We ran LDA on CrCoNi2B4 [Pm] and found that its density of states within about 0.2 eV of the Fermi level is 0.512 states/eV per atom.
We ran PET-OMAD-S (machine-learned potential) on ZnSnF6 [Pm] (-4.5% biaxial strain in the (100) plane) and found that its energy relative to the unstrained cell is 19.48 meV/atom and its mean in-plane stress, positive in tension is -4.332 GPa.